DFT results

At the r2SCAN level, the (110) surface of TlAgZn2As2S6 (I222) (remark: may be polar) shows an E<sub>surf</sub> of 0.49 J m-2.
At the HSE06+D3 level, LaCu<sub>2</sub>AlTe<sub>4</sub> (I-42m) shows a mean atomic volume of 25.8 A^3/atom.
At the r2SCAN+rVV10 level, CdAl2SnN4 (Pmn21) shows a density of 5.59 g/cm^3, an energy relative to the most stable decomposition products of 77 meV atom⁻¹ and a cohesive energy of 4.71 eV per atom.
At the r2SCAN level, RbBC<sub>4</sub>N<sub>4</sub> (I4<sub>1</sub>/a) shows a modulus of rigidity of 6 GPa and a Young's modulus E of 16 GPa.
At the AMSET without the carriers' screening of phonons (r2SCAN's bands fitted to HSE06's, with spin-orbit coupling) level, Th<sub>3</sub>As<sub>4</sub> (I-43d) (temperature: 600, bands: hse06, carriers: electrons, doping: 19) shows a thermoelectric power from AMSET for 10¹⁹ electrons/cm³ at 600 K of -288 uV/K, a (S²σ)_max (n-type, T = 600 K, AMSET) of 20.1 μW/(cm K²), an AMSET power factor at 600 K and optimal electron doping along the most favourable axis of 20.1 μW/(cm K²), a ratio of the maximum n-type power factor along the best axis to the worst-axis power factor at the same carrier concentration (AMSET, 600 K) of 1.0 and a ZT at optimal n-type doping (T = 600 K, assumed κ<sub>L</sub>) of 0.74.
According to r2SCAN, Al<sub>7</sub>B<sub>18</sub> (P6/mmm) has a bulk modulus of 186 GPa.
According to r2SCAN+U, FeInF<sub>5</sub> (C2/c) has a largest atomic magnetic moment of 3.45 Bohr magnetons, a magnetization of 0.00 T and an energy advantage of parallel spin alignment over the best alternative arrangement of -3 meV per magnetic atom.
At the HSE06 level, delafossite CuAlO<sub>2</sub> (R-3m) (temperature: 300) shows a lattice thermal conductivity along the c axis at 300 K (BTE, HSE06) of 77.35 W/m-K. In experiments on it, the thermal conductivity is 3.5 W/(m K) (delafossite, 298 K, bulk material).
According to r2SCAN+rVV10, InBi<sub>3</sub> (Im-3m) has a modulus of rigidity of 20 GPa and a Young's modulus E of 52 GPa.
According to r2SCAN, LaGaAlN<sub>3</sub> (Cc) has an E<sub>f</sub> of -1.24 eV per atom.
At the r2SCAN level, AlTi<sub>7</sub>N<sub>8</sub> (P4/mmm) shows a polarization-dependent reflectance difference (800 nm) of 0 points.
At the r2SCAN+rVV10 level, the (101) SbTe<sub>4</sub> surface (P2<sub>1</sub>/m) shows an E<sub>surf</sub> of 0.29 J m-2.
At the PBE0 level, SrAl2O(BO3)2 (R32) (remark: without LO-TO splitting) shows an ω<sub>max</sub>(Γ) of 1305 1/cm.
At the r2SCAN+rVV10 level, the (111) AgGe<sub>2</sub>P<sub>3</sub> surface (Cmc2<sub>1</sub>) (remark: perhaps lowered by a distortion) shows an E<sub>surf</sub> of 0.75 J m-2.
According to r2SCAN, TaSi<sub>2</sub> (Fddd) has a current spin polarization P (majority minus minority) of 0.00 %, a minimum plasma frequency over all directions of 3.18 eV, a maximum directional plasma frequency ω<sub>p</sub>,max of 4.75 eV, a bulk resistivity times mean free path, ρ<sub>0λ</sub> of 20.9 10⁻¹⁶ Ω m², a best-axis resistivity scaling figure of merit ρ<sub>0</sub> × λ of 16.1 10⁻¹⁶ Ω m² and a (ρλ)_max (worst axis) of 29.1 10⁻¹⁶ Ω m².
At the r2SCAN+rVV10 level, the (120) LiLuMg<sub>18</sub>Se<sub>16</sub>S<sub>4</sub> surface (P4/m) shows an E<sub>surf</sub> of 0.62 J m-2.
At the r2SCAN level, the (112) AcPaO<sub>4</sub> surface (I4<sub>1</sub>/amd) shows an E<sub>surf</sub> of 0.63 J m-2.
At the HSE06, of the electrons alone, at long wavelengths level, HfTi<sub>2</sub>O<sub>6</sub> (Pbcn) shows an optical index n of 2.288 and a birefringence Δn of 0.162.
According to r2SCAN+rVV10, the (110) BiCoSe surface (P2<sub>1</sub>3) (no spin) (remark: may be polar) has an E<sub>surf</sub> of 1.09 J m-2.
At the r2SCAN+rVV10 level, Mg2CdAs2 (P3m1) shows a modulus of rigidity of 26 GPa and a Young's modulus E of 68 GPa.
At the r2SCAN+rVV10 level, Ba4Cu7Sn19 (I-43m) shows a density of 6.45 g/cm^3, an energy relative to the most stable decomposition products of 113 meV atom⁻¹, a cohesive energy of 3.65 eV per atom and an electronic DOS g(E<sub>F</sub>) of 0.30 per eV per atom.
At the r2SCAN+DMFT at 600 K with a fixed double counting level, CrMnSi4 (P6222) (double counting: fixed, bands: r2scan, kelvin: 600) shows a change in resistivity ρ on lowering the assumed scattering rate from Γ to Γ/10 of 34 % and a κ<sub>el</sub> (DMFT, PM phase, T = 600 K) of 3.2 W/m-K.
According to HSE06, Pb<sub>2</sub>OF<sub>2</sub> (P4<sub>2</sub>/nmc) has a calculated minimum vertical gap between the valence and conduction bands of 4.16 eV, a density of 7.83 g/cm^3 and an energy relative to the most stable decomposition products of -13 meV atom⁻¹. Measurements on it find a density of 8.16 g/cm³ (single crystal, measured density).
At the r2SCAN+rVV10 level, SbSF (P2<sub>1</sub>/c) shows a net magnetic moment μ of 0.00 μB per atom.
At the r2SCAN level, HoBeB<sub>4</sub> (Cmmm) shows a density of 6.44 g/cm^3, an energy relative to the most stable decomposition products of 55 meV atom⁻¹ and an electronic DOS g(E<sub>F</sub>) of 0.11 per eV per atom.
At the r2SCAN level, YCdScO4 (Pnma) shows a density of 5.88 g/cm^3 and a cohesive energy of 5.99 eV per atom.
At the HSE06 level, Li<sub>3</sub>Y<sub>3</sub>Se<sub>2</sub>O<sub>12</sub> (Ia-3d) shows a net magnetic moment μ of 0.00 μB per atom.
According to r2SCAN, Mg2InB2 (R-3m) has a density of 4.25 g/cm^3, an energy relative to the most stable decomposition products of 33 meV atom⁻¹, a cohesive energy of 3.77 eV per atom and an electronic DOS g(E<sub>F</sub>) of 0.23 per eV per atom.
At the r2SCAN+rVV10 level, C<sub>22</sub>H<sub>3</sub> (P-1) shows a modulus of rigidity of 109 GPa and a Young's modulus E of 261 GPa.
At the r2SCAN level, Li<sub>9</sub>Al<sub>10</sub>O<sub>19</sub> (R3) shows a modulus of rigidity of 93 GPa and a Young's modulus E of 229 GPa.
According to HSE06, Ba<sub>5</sub>Nb<sub>2</sub>O<sub>9</sub> (P6<sub>3</sub>/mmc) has an E<sub>f</sub> of -2.78 eV per atom.
At the G0W0 with spin-orbit coupling level, ordered Mg<sub>0.25</sub>Zn<sub>0.75</sub>Se (I-42m) shows a calculated band gap of 3.07 eV.